Simulation summary

Ag in place of one Ru atom 2.2 Å below the Ru/Si-terminated CsCl-type RuSi(110) surface by RPBE on rescaled rev-vdW-DF2 geometries (remark: the same calculation in rev-vdW-DF2 missed its lab check on pure metals) -> energy to replace one ruthenium atom with silver using the elemental solids as reservoirs 2.56 eV
gaseous MeN=CH2, name: N-methylmethanimine by ωB97M-V//ωB97X-D3(BJ) -> ionization energy without geometry relaxation 9.90 eV, adiabatic ionisation potential (AIP) 8.98 eV
gaseous W(SiMe3)F5, name: pentafluoro(trimethylsilyl)tungsten by ωB97M-V//ωB97X-D3(BJ) -> W(5d) character of the hole left by vertical ionisation 36 %, Si(3p) character of the hole left by vertical ionisation 20 %, F(2p) character of the hole left by vertical ionisation 16 %, C(2p) character of the hole left by vertical ionisation 10 %, W(6s) character of the hole left by vertical ionisation 7 %, H(1s) character of the hole left by vertical ionisation 5 %
sublimation In3(C2H6Sb)3(Me)6(s) → In3(C2H6Sb)3(Me)6(g) (C2H6Sb has SMILES [CH3][Sb-][CH3]), molecular crystal, SG P21/c, 4 f.u./primitive cell by r2SCAN+rVV10//rev-vdW-DF2 (remark: the same calculation in rev-vdW-DF2 missed its lab check on differences between like compounds) -> electronic sublimation energy (no vibrational corrections) 165.1 kJ/mol, ΔH_sub(298 K) 161.0 kJ/mol
IGZO [No. 10], Hf_In–Oᵢ, Ga and Zn ordered in rows, charge +1, on the In site with 6 O at 2.17 to 2.23 Å and the O site with 1 Ga at 1.94 Å and 3 In at 2.21 to 2.23 Å, atom: Ga with 4 O at 1.84 to 1.87 Å, 5.3 Å from the defect by PBEsol ΔSCF on r2SCAN geometries (remark: such values missed their lab check, which had only other elements) -> Ga 2p core-level shift (CLS) referenced to the ideal bulk crystal 0.52 eV
MoCl₅(ads) on the mixed Mo–Si termination of tetragonal MoSi₂(110) by optB88-vdW//rev-vdW-DF2 (remark: the same calculation in rev-vdW-DF2 missed its lab check) -> binding energy to the surface (negative if bound) -5.74 eV, ΔEf (vs. Mo(s), HCl(g), H₂(g)) -6.76 eV
Ni₁₆La₇ [No. 121], relaxed using the r2SCAN functional by HSE06 -> Fermi velocity averaged over the Fermi surface 2.63 ×10⁵ m/s
Cu [Fm-3m], Ta-Cl pair (Ta on Cu's site and Cl on Cu's site), 108-site supercell by PBEsol on rescaled r2SCAN geometries (remark: the same calculation in r2SCAN missed its lab check on indium's pairs in Cu and Ag; the interaction reaches far, so further shells and periodic images may matter) -> Eb of the most stable configuration found (Eb > 0 for attraction) 0.110 eV
O* on EtCp-precovered Ru(0001) (1.9 EtCp/nm²), periodic surface cell of 1.59 square nanometres by RPBE//rev-vdW-DF2 (remark: the same calculation in rev-vdW-DF2 missed its lab check on clean surfaces) -> formation energy ΔEf with respect to gaseous H₂O and H₂ 0.25 eV
4H-SiC [P63mc], B on C's site next to a vacancy of C, in its lowest form at each charge by r2SCAN (remark: not checked against measurements) -> lowest principal value of the elastic dipole tensor for q = +1, EF = E_VBM (positive = expansive) 4.5 eV, intermediate principal value of the elastic dipole tensor (positive = expansive) for charge state +1, Fermi level at the VBM 5.5 eV, largest principal elastic dipole component, q = +1, Fermi level referenced to and set at the VBM (positive sign for lattice dilation) 9.1 eV
perovskite SrTiO3, (111) film at +0.5% biaxial strain, space group Cc by HSE06 on r2SCAN+rVV10 geometries (remark: not checked against measurements; its symmetry isn't settled) -> calculated VBM–CBM gap 3.51 eV
Cl⁻ formation from gaseous TiCl(NH₂)₃ by electron-induced ion-pair dissociation, leaving Ti(NH₂)₃⁺ by B2GP-PLYP-D3(BJ)//ωB97X-D3(BJ) (remark: not checked against measurements) -> thermodynamic threshold energy at 0 K 7.38 eV
amorphous In-Ga mixed oxide with a molar In-to-Ga ratio of 3:1, In atom (bonded to 6 O at 2.11 to 2.43 Å), pristine structure from quench run 1 by r2SCAN with semicore states (remark: such values missed their lab check, which had only other elements; a learned potential made the glass; the sign means little, as η is near 1) -> ¹¹⁵In NQCC (C_Q) 210 MHz
a-Si₃N₄ slab terminated by NH₂ (4.3 nm⁻²) and NH (4.3 nm⁻²), SiCl4 adsorbed, 1.16 nm² periodic slab model by transition-state theory on r2SCAN+rVV10 (remark: not checked against measurements; includes a surface proton's move; one patch of a glass that a learned potential made; the slab has a lower form) -> Arrhenius activation energy of molecular desorption at 250 °C 0.92 eV, base-10 logarithm of the Arrhenius A factor for non-dissociative desorption in s⁻¹ at 250 °C 16.9, common logarithm of k_des in s⁻¹ for the molecularly adsorbed species leaving intact at 150 °C 5.9, common logarithm of k_des in s⁻¹ for the molecularly adsorbed species leaving intact at 250 °C 8.0, common logarithm of k_des in s⁻¹ for the molecularly adsorbed species leaving intact at 350 °C 9.4, common logarithm of k_des in s⁻¹ for the molecularly adsorbed species leaving intact at 450 °C 10.4
step in which adsorbed TiF₄ and adsorbed AlH₂ react to give adsorbed AlH₂F and adsorbed TiF₃ on Al-terminated Al₃Ti(110) by optB88-vdW//rev-vdW-DF2 (remark: this method puts whole depositions too far uphill) -> energy of reaction with all species adsorbed separately 0.41 eV
bare β-Ga2O3(010), ligand transfer O* + COCl2 → O-COCl* + Cl*, which hands Cl to a top Ga atom (originally bonded to 3 O), 1.37 nm² cell by transition-state theory on HSE06-D3(BJ)//r2SCAN+rVV10 (remark: not checked against measurements; the surface is metastable, as it has a lower form) -> log10(k/s⁻¹) from the adsorbed state at 150 °C 8.4, log10(k/s⁻¹) from the adsorbed state at 250 °C 9.1, log10(k/s⁻¹) from the adsorbed state at 350 °C 9.6